First-principles data

cubic double perovskite Pb<sub>2</sub>MgWO<sub>6</sub> by r2SCAN meta-GGA → net magnetic moment μ 0.00 μB/atom
LiEu<sub>4</sub>B<sub>3</sub>N<sub>6</sub> in Im-3m, No. 229 by GGA-PBE → mass density 6.16 g/cm3, E<sub>compound</sub> − E<sub>competing</sub> phases -14 meV per atom, atomisation energy per atom 5.36 eV per atom, DOS at the Fermi level 0.21 per eV per atom [expt.: density = 5.93 g/cm³ (cubic, X-ray density)]
AgTaF6 in P42/mcm by HSE06 hybrid DFT → calculated minimum vertical gap between the valence and conduction bands 5.73 eV, calculated band gap including spin-orbit coupling 5.57 eV, mass density 5.32 g/cm3, E<sub>compound</sub> − E<sub>competing</sub> phases 14 meV per atom
U<sub>4</sub>BN<sub>4</sub> in Cmcm, No. 63 by r2SCAN meta-GGA → mass density 13.59 g/cm3, E<sub>compound</sub> − E<sub>competing</sub> phases 20 meV per atom, atomisation energy per atom 6.64 eV per atom, DOS at the Fermi level 0.53 per eV per atom